DFT results

Crystal & System & Theory & Remark & Gallium 2p core-level binding energy minus its mean value in the film without defects [eV] \\
\hline
amorphous form of InGaZnO$_{4}$ & Ga atom (neighbours O at 1.88, 1.91 and 1.96 Å; H at 1.67 and 1.77 Å; nearest metal Zn at 3.04 Å; 1.67 Å from the defect) at an O vacancy holding two H (charge 0; as two H on metals; the missing O was bonded to 3 In and 1 Ga; nearest metals Ga at 1.7 Å, In at 2.1 Å, In at 2.3 Å, In at 2.6 Å and Zn at 3.4 Å) & HSE06 ΔSCF on r²SCAN geometries & not checked against measurements; a learned potential made the glass & 0.32 \\